First-principles data

P63/mmc CrSb(10-11) on Pm-3m RbMnF3(100) | r2SCAN+rVV10 with HSE06 band edges (remark: this method failed a lab check: a barrier's change between two metals on one substrate) | Schottky barrier to the conduction band: 2.99 eV | Schottky barrier to the valence band: 2.50 eV
RhGa/diamond (110) | r2SCAN with HSE06 band edges (remark: this method failed its lab check) | Schottky barrier to the conduction band: 4.28 eV | Schottky barrier to the valence band: 1.02 eV
ZrSi on InGaAs2(001) | r2SCAN with HSE06 band edges (remark: this method failed a lab check: a barrier's change between two contacts on one III–V crystal; this method failed a lab check: a barrier's change between two nitrides or other such compounds on Si or Ge) | Schottky barrier to the conduction band: -0.14 eV | Schottky barrier to the valence band: 0.66 eV
TaN (100) (Fm3̄m)/Tl₂BeF₄ (001) (Pnma) interface | r2SCAN+rVV10 with HSE06 band edges (remark: this method failed a lab check: a barrier's change between two metals on one substrate) | Schottky barrier to the conduction band: 1.09 eV | Schottky barrier to the valence band: 3.98 eV
Td-WTe₂–ML TiS₃ interface | r2SCAN+rVV10 with HSE06 band edges (remark: this method failed a lab check: a barrier's change between two contacts, against spectra) | Schottky barrier to the conduction band: 0.36 eV | Schottky barrier to the valence band: 0.755 eV
ScGa2 on CdTe(001) | r2SCAN with HSE06 band edges (remark: this method failed its lab check) | Schottky barrier to the conduction band: 0.17 eV | Schottky barrier to the valence band: 1.07 eV
Ta(110) on CaO(110) (rock salt structure) | r2SCAN+rVV10 with HSE06 band edges | Schottky barrier to the conduction band: 1.20 eV
Se in place of As at the interface of Ag(110) on GaAs(110), 2.2×10¹⁴ per cm² | HSE06 (remark: a lone dopant may differ; an idealized interface; the same calculation in r2SCAN failed its lab check on Si and Ge) | electron barrier height: 0.79 eV | Schottky barrier height to p-type material, φBp: 0.56 eV
C49-TiSi2 on InAlP2(001) | r2SCAN with HSE06 band edges (remark: this method failed a lab check: a barrier's change between two contacts on one III–V crystal; this method failed a lab check: a barrier's change between two nitrides or other such compounds on Si or Ge) | Schottky barrier to the conduction band: 1.27 eV | Schottky barrier to the valence band: 0.96 eV
monolayer ZrS2 on Os(0001) | r2SCAN+rVV10 with HSE06 band edges (remark: this method failed a lab check: a barrier's change between two contacts, against spectra) | Schottky barrier to the conduction band: 0.573 eV | Schottky barrier to the valence band: 1.413 eV
Sc₃In/6H-SiC (0001) | r2SCAN with HSE06 band edges (remark: this method failed its lab check) | Schottky barrier to the conduction band: 0.86 eV | Schottky barrier to the valence band: 2.05 eV
Pb on 6H-SiC(000-1) | r2SCAN with HSE06 band edges (remark: this method failed its lab check) | Schottky barrier to the conduction band: 2.50 eV | Schottky barrier to the valence band: 0.40 eV
NbH2 on GaN(10-10) | r2SCAN with HSE06 band edges (remark: this method failed its lab check) | Schottky barrier to the conduction band: 0.18 eV | Schottky barrier to the valence band: 2.97 eV
V3Pd on ZnS(110) | r2SCAN with HSE06 band edges (remark: this method failed its lab check) | Schottky barrier to the conduction band: 1.16 eV | Schottky barrier to the valence band: 2.20 eV
CoSn₂ (100) (I4/mcm)/SrBi₂Ta₂O₉ (110) (Cmc2₁) interface | r2SCAN+rVV10 with HSE06 band edges (remark: this method failed a lab check: a barrier's change between two metals on one substrate) | Schottky barrier to the conduction band: 0.71 eV | Schottky barrier to the valence band: 3.02 eV
RuAl (100) (Pm3̄m)/SiC₂N₄ (100) (Pn3̄m) interface | r2SCAN+rVV10 with HSE06 band edges (remark: this method failed a lab check: a barrier's change between two metals on one substrate) | Schottky barrier to the conduction band: 3.01 eV | Schottky barrier to the valence band: 2.56 eV
VNi₃ (112) (I4/mmm)/BN (0001) (P6₃/mmc) interface | r2SCAN+rVV10 with HSE06 band edges (remark: this method failed a lab check: a barrier's change between two metals on one substrate) | Schottky barrier to the conduction band: 2.33 eV | Schottky barrier to the valence band: 3.19 eV
Au (111) deposited on SnO₂ (101) | r2SCAN+rVV10 with HSE06 band edges | Schottky barrier to the conduction band: 0.07 eV; vs expt.: Au on SnO2: Schottky barrier for electrons 0.98 eV (298 K, photoresponse)
GaN with an a-Zn₀.₈Sr₀.₂O overlayer | r2SCAN with hybrid band edges (remark: a learned potential made the glass; this method failed a lab check: barrier for electrons) | barrier height for electrons going from GaN to Zn0.8Sr0.2O: -0.21 eV
Al (100) (Fm3̄m)/SiS₂ (010) (Ibam) interface | r2SCAN+rVV10 with HSE06 band edges (remark: this method failed a lab check: a barrier's change between two metals on one substrate) | Schottky barrier to the conduction band: 1.10 eV | Schottky barrier to the valence band: 2.78 eV
Sr on AlP(001) | r2SCAN with HSE06 band edges (remark: this method failed a lab check: a barrier's change between two contacts on one III–V crystal; this method failed a lab check: a barrier's change between two nitrides or other such compounds on Si or Ge) | Schottky barrier to the conduction band: 0.31 eV | Schottky barrier to the valence band: 1.95 eV
AuIn₂/β-Ga₂O₃ (001) | r2SCAN with HSE06 band edges (remark: this method failed its lab check) | Schottky barrier to the conduction band: 1.05 eV | Schottky barrier to the valence band: 3.14 eV
HoAs (100) (Fm3̄m)/HfO₂ (001) (P4₂/nmc) interface | r2SCAN+rVV10 with HSE06 band edges (remark: this method failed a lab check: a barrier's change between two metals on one substrate; 4f levels left out) | Schottky barrier to the conduction band: 1.24 eV | Schottky barrier to the valence band: 5.07 eV
GaN with an a-Ba₀.₇Nb₀.₃O₁.₄₅ overlayer | r2SCAN with hybrid band edges (remark: a learned potential made the glass; this method failed a lab check: barrier for electrons) | barrier height for electrons going from GaN to Ba₀.₇Nb₀.₃O₁.₄₅: 1.634 eV
Tc (0001) (P6₃/mmc)/GeTe (112̄0) (R3m) interface | r2SCAN+rVV10 with HSE06 band edges (remark: this method failed a lab check: a barrier's change between two metals on one substrate) | Schottky barrier to the conduction band: 0.35 eV
Ta₂C/diamond (001) | r2SCAN with HSE06 band edges (remark: this method failed its lab check) | Schottky barrier to the conduction band: 3.73 eV | Schottky barrier to the valence band: 1.57 eV
La₃Sn₇/AlGaN₂ (101̄0) | r2SCAN with HSE06 band edges (remark: this method failed its lab check) | Schottky barrier to the conduction band: 2.15 eV | Schottky barrier to the valence band: 2.04 eV
Ca/Ga₂AsP (001) | r2SCAN with HSE06 band edges (remark: this method failed a lab check: a barrier's change between two contacts on one III–V crystal; this method failed a lab check: a barrier's change between two nitrides or other such compounds on Si or Ge) | Schottky barrier to the conduction band: 0.66 eV | Schottky barrier to the valence band: 1.15 eV
Tm/GaN (0001) | r2SCAN with HSE06 band edges (remark: this method failed its lab check; 4f levels left out) | Schottky barrier to the conduction band: 0.16 eV | Schottky barrier to the valence band: 2.99 eV
LaRu₂/c-BN (001) | r2SCAN with HSE06 band edges (remark: this method failed its lab check) | Schottky barrier to the conduction band: 4.36 eV | Schottky barrier to the valence band: 1.42 eV
Rh (001) deposited on LiCl (110) | r2SCAN+rVV10 with HSE06 band edges | Schottky barrier to the conduction band: 3.87 eV
BaNb₄O₆ (001) (P4/mmm)/MgF₂ (100) (P4₂/mnm) interface | r2SCAN+rVV10 with HSE06 band edges (remark: this method failed a lab check: a barrier's change between two metals on one substrate) | Schottky barrier to the conduction band: 2.11 eV | Schottky barrier to the valence band: 7.52 eV